First-principles data

ordered Sn0.25Si0.75 (Cmcm, orthorhombic), -2.25% biaxial strain parallel to (100) by SevenNet-l3i5 (machine-learned potential) -> average volume per atom 23.1 Å3/atom
Pb6CdSTe6 (R3m, rhombohedral), (0001) in-plane biaxial strain of +1.5%, no out-of-plane cell relaxation by hybrid DFT (HSE06) -> lowest q = 0 optical phonon frequency ν_opt (minus sign if imaginary) -36.47 cm⁻¹